With DFT (PBEsol), we obtain for ordered Mg₂Zn₀.₅Cd₀.₅As₂ in Cm an average first-shell bond length around the Mg site of 2.886 Å.
Calculations on Mg₃NCl₂I in Pm with r²SCAN+rVV10 yield an average first-shell bond length around the Mg site of 2.024 Å.